Calculated properties

Calculations on hexagonal Fe₅Si₃ in P6₃/mcm, hexagonal (biaxially strained by +2% in the (0001) plane) with RPBE yield a net magnetic moment of 1.07 μB per atom. When unstrained Fe5Si3 (D8_8 (Mn5Si3 type), P63/mcm) is measured, the saturation moment per atom is 0.606 μB (0 K). With r²SCAN, we obtain for cubic nickel monoxide in Fm-3m, cubic (+1.6% biaxial strain parallel to (110), zero out-of-plane strain) (remark: not the ground state) a net magnetic moment of 1.00 μB per atom.